formula	symmetry	system	method	remark	energy of substitution [eV]
InSb-IV	Cmcm	Co_In (site 1 of 2), 1 in 12	r²SCAN	doubtful: it includes the strain energy of another functional's geometry	1.69
AgS6Ti3	P-31c	Se_S, 1 in 24	HSE06	-	0.32